First-principles data

crystal  space group  method  remark  result
orthorhombic Ba₆Ni₇F₂₆  #71  r²SCAN+U  has imaginary modes; without LO-TO splitting  ω_max(Γ) 510 cm^-1
monoclinic Ca(N₂H₄)₂(BH₄)₂  #12  r²SCAN and r²SCAN+rVV10  -  ion-clamped dielectric constant 2.63; lattice contribution to the permittivity ε_latt 2.71; real part of the refractive index 1.62; Δn 0.036; sub-bandgap reflectance 0.056; optical polarizability 15.1 Å³ per formula unit
orthorhombic BaErCuS₃  #63  r²SCAN  -  F_vib including zero-point energy at 50 K 31 meV atom⁻¹; F_vib including zero-point energy at 100 K 26 meV atom⁻¹; F_vib including zero-point energy at 200 K 6 meV atom⁻¹; F_vib including zero-point energy at 298 K -24 meV atom⁻¹; F_vib including zero-point energy at 600 K -161 meV atom⁻¹; F_vib including zero-point energy at 1000 K -402 meV atom⁻¹
tetragonal Ba₂Ca₂BiSbSe  #107  r²SCAN+rVV10 and r²SCAN  -  frequency of the strongest IR mode 71 cm^-1; IIR of the strongest band 622 km/mol; total IR intensity 1920 km/mol; highest LO frequency of the IR-active modes 349 cm^-1
tetragonal Zr₃Ni₄Bi₂Sb₂  #121  r²SCAN + spin-orbit coupling  The undoped crystal's own electrons and holes change the coefficient by 10 μV/K or more up to 10¹⁸ per cm³ at 600 K and up to 10¹⁹ at 900 K, and the second set's often at heavier doping and lower temperature too. Those values, of which some even have their sign reversed, hang on the gap, and on giving electrons and holes the same relaxation time. HSE06 gives these bands a gap of 0.59 eV  intrinsic electrical conductivity divided by the relaxation time at 300 K 5.1e-05 ×10¹⁸ per Ω m s; intrinsic electrical conductivity divided by the relaxation time at 600 K 0.035 ×10¹⁸ per Ω m s; intrinsic electrical conductivity divided by the relaxation time at 900 K 0.40 ×10¹⁸ per Ω m s
YPO4  P21/c  r²SCAN  -  constant-volume specific heat capacity at 298 K 0.537 J g⁻¹ K⁻¹
Ba2ZnO3  C2/c  r²SCAN  -  temperature coefficient of the valence band edge at 300 K (fixed lattice) 0.37 meV/K; zero-point shift ΔE_VBM without lattice expansion 265 meV; electron–phonon renormalisation of the valence band maximum at 300 K with fixed lattice parameters 328 meV
monoclinic SnNbF₆  #12  r²SCAN and HSE06  -  frequency of the strongest IR mode 447 cm^-1; IIR of the strongest band 1244 km/mol; total IR intensity 4556 km/mol; highest LO frequency of the IR-active modes 624 cm^-1